Computed values

| Formula | System | Theory | Remark | Segregation energy from its most stable site in bulk Ir (negative if bound) (most stable site) [eV] |
|---|---|---|---|---|
| S at the Σ11 (113)[1-10] symmetric tilt grain boundary in fcc Ir | 1.17 at/nm² of solute | GGA-PBEsol | the same calculation in r2SCAN missed its lab check | -0.88 |